With DFT (PBE), we obtain for NiNa₂Cl₄ (space group Pbam, no. 55) a conduction-band effective mass of 2.62 mₑ.
Calculations on Hf₂LaNaO₆ (space group Imm2, no. 44) with mBJ (remark: doubtful) yield a conduction-band effective mass of 7.47 mₑ.
Calculations on Al₃As₂P (space group Cc, no. 9) with DFT (PBEsol) (remark: doubtful) yield a conduction-band effective mass of 0.31 mₑ.
With DFT (r2SCAN), we obtain for In3Al2GaN6 (space group C2/m) (remark: doubtful) a conduction-band effective mass of 0.31 mₑ.